Simulation summary

1. hexagonal WC in P-6m2, one P atom captured by the C monovacancy, P next to 6 W and 8 C: r²SCAN (remark: rough, from a coarse k-mesh) Ω_rel 8.3 Å3
2. COOH(ads) → CO₂(ads) + H(ads) on Ti₅Si₃(0001) with mixed Si/Ti termination: harmonic transition-state theory on RPBE//rev-vdW-DF2 (remark: the program warned about an electronic state) log10 k_fwd (s⁻¹) at 200 °C 8.7, log10 k_fwd (s⁻¹) at 300 °C 9.5, log10 k_fwd (s⁻¹) at 400 °C 10.0, log10 of the reverse rate constant in s⁻¹ at 300 °C, per site at unit coverages -6.8
3. zinc blende AlN with Zn on 25% of the cation sites and Sn on 25% of the cation sites, stress-free, one quasi-random Al24Zn12Sn12N48 cell: PBEsol (remark: not checked against measurements) lattice constant a 4.562 angstrom
4. cubic Ir in Fm-3m, cleavage fracture on a (111) plane decorated with Te_Ir substitutional defects, 3.91 Te per nm² or 1 per 4 primitive cells of the plane, neutral cell, cut between atomic planes 2.22 Å apart: r²SCAN unrelaxed W_sep at large separation 3.770 J/m2